DFT results

| Crystal | Symmetry | Functional | Result | experiment |
|---|---|---|---|---|
| cubic GeTe | - | GGA-PBEsol | theoretical smallest valence-to-conduction band gap at the same k-point 0.165 eV | - |
| ilmenite-type ZnTiO3 | R-3 | HSE | theoretical E_gap 4.8 eV | band gap 3.1 eV |